Computed values

| Crystal | Theory | Remark | Result |
|---|---|---|---|
| amorphous SiO₂ covered by W₃Ta | r2SCAN meta-GGA | a learned potential made the glass | effective work function 4.164 eV; work function of the separated electrode 4.116 eV |
| Ni3Ir on amorphous HfSiO4 | r2SCAN meta-GGA | a learned potential made the glass; this method failed a lab check: effective work function on HfO₂ | effective work function 4.605 eV |
| amorphous ZrO₂ covered by crystalline TaV | r2SCAN meta-GGA | a learned potential made the glass; this method failed its lab check | effective work function 3.754 eV |
| amorphous ZrO₂ covered by crystalline TaWN₂ | r2SCAN meta-GGA | a learned potential made the glass; this method failed its lab check | effective work function 4.454 eV |
| crystalline Ni3Ta on amorphous ZrO2 with 7 O/nm² between them | r2SCAN meta-GGA | a learned potential made the glass; this method failed its lab check | effective work function 4.344 eV |
| amorphous HfSiO₄ covered by crystalline TiWN₂ | r2SCAN meta-GGA | a learned potential made the glass; this method failed its lab check | effective work function 3.767 eV |
| amorphous SiO₂ covered by Pd₃Ca | r2SCAN meta-GGA | a learned potential made the glass | effective work function 3.485 eV; work function of the separated electrode 2.728 eV; W_sep (unrelaxed) 1.253 J m⁻² |
| amorphous HfO₂ covered by crystalline Hf₃MoN₄, with 4.5 O/nm² at the interface | r2SCAN meta-GGA | a learned potential made the glass; this method failed its lab check | effective work function 4.211 eV |